Calculated properties

According to r2SCAN meta-GGA, Fe(OH)₂F (Cc) has a maximal altermagnetic spin-splitting energy of 0.14 eV, an avg. altermagnetic splitting ΔE_avg of 0.045 eV and an energy by which the lowest altermagnetic ordering is favored over its best non-AM competitor of 68.1 meV per magnetic atom.
At the r2SCAN meta-GGA level, Ni₂Al (Pnma) shows a V/N of 11.2 Å3/atom.
According to HSE06 hybrid DFT, NaGaH₄ (Cmcm) has a calculated minimum vertical gap between the valence and conduction bands of 3.19 eV.
According to r2SCAN meta-GGA, PaAu₂ (P6/mmm) has a V/N of 20.9 Å3/atom.